Simulation summary

Li$_4$Cu$_7$S$_7$ in #156 was studied in r²SCAN, where its heat of formation equals -0.65 eV per atom.